r2SCAN on r2SCAN+rVV10 geometries run on OH-terminated amorphous SiO2 (4.1 OH nm⁻²), surface O atom (bonded to H and Si, and to Al of the adsorbate; donating an H bond to O; 1.3 Å below the adsorbate-free surface's top heavy atom) beside intact adsorbed AlEt3, at a coverage of 0.69/nm² (remark: one small patch, and a learned potential made the glass; the surface is metastable, as it has a lower form; at best metastable, as a reacted form is lower) finished: ground-state q_Bader(O) = -1.55 e, net Bader charge of the core-ionized oxygen atom, core-hole charge included = -0.93 e
DFT-r2SCAN run on m-HfO2, P dopant on an O site (P_O), charge state +1, at the O site coordinated by 3 Hf at 2.04–2.14 Å finished: mean Bader charge per atom for 3 O atoms lying 2.9 Å from the defect center = -1.33 e, Bader partial charge q on one oxygen atom lying 3.0 Å from the defect center = -1.35 e, Bader partial charge q on one hafnium atom lying 3.2 Å from the defect center = 2.57 e, mean Bader charge per atom for 2 O atoms lying 3.3 Å from the defect center = -1.33 e, Bader partial charge q on one oxygen atom lying 3.4 Å from the defect center = -1.28 e, Bader partial charge q on one oxygen atom lying 3.8 Å from the defect center = -1.34 e
r2SCAN on r2SCAN+rVV10 geometries run on OH-terminated amorphous Al2O3 (7.2 OH nm⁻²), surface O atom (bonded to 3 Al; accepting an H bond from O; 2.9 Å below the adsorbate-free surface's top heavy atom) beside intact adsorbed GaCl3, at a coverage of 0.90/nm² (remark: one small patch, and a learned potential made the glass; the surface is metastable, as it has a lower form; a bond of the surface opens) finished: ground-state q_Bader(O) = -1.64 e, net Bader charge of the core-ionized oxygen atom, core-hole charge included = -0.94 e